Calculated properties

reduced-density amorphous InGaZnO<sub>4</sub> (ρ = 5.24 g cm⁻³), O atom (bonded to 2 Ga and 1 Zn; 3.46 Å from the defect) at an O vacancy (charge 0; the missing O was bonded to 2 In, 1 Ga and 1 Zn; nearest metals Ga at 1.6 Å, Zn at 1.7 Å, In at 2.5 Å, In at 3.2 Å and Ga at 3.8 Å) by r2SCAN (remark: not checked against measurements; a learned potential made the glass; with the core hole its sign may differ) -> initial-state O 1s binding energy relative to the average for oxygen in the defect-free film -0.09 eV, initial-state O 1s core-level binding energy shift relative to the same atom in the defect-free structure -0.26 eV
alpha-cristobalite SiO<sub>2</sub> (101) surface carrying 4.9 × 10¹⁴ NH<sub>2</sub>/cm², band of the rock of CH3 bonded to Si (the highest in wavenumber of 3 such; 3 modes per cell) at the reacting site after the step N-H* + SiMe3(NMe2) → N-SiMe3* + HNMe2, cell area 1.6 nm² by r²SCAN+rVV10 (remark: such values missed their lab check in r2SCAN+rVV10; one of several forms of this termination; the product may have lower forms) -> intensity-weighted average harmonic wavenumber 865 cm⁻¹, ν̃_harm with H replaced by ²H 758 cm⁻¹